Computed values

| formula | system | theory | remark | result |
|---|---|---|---|---|
| perfect crystal of hcp Ru | pulled normal to (21-30) at 0 K with the lateral lattice held and no shear, in its smallest cell, which allows no slip | r2SCAN | - | ½(σxx + σyy) at peak σzz, z along the loading normal, tension positive 26.0 GPa |
| fcc Cu Σ5(210)[001] symmetric tilt grain boundary with substitutional Cl | one Cl atom per 0.14 nm² of boundary, pulled along its normal at 0 K with the lateral lattice held, 30-site bicrystal 3.6 Å across at its narrowest with boundaries 12 Å apart | r2SCAN | a rearranged structure's, as it gave way in part first, so it may depend much on the loading steps | ½(σxx + σyy) at peak σzz, z along the loading normal, tension positive 6.2 GPa; τb at peak σn 0.0 GPa |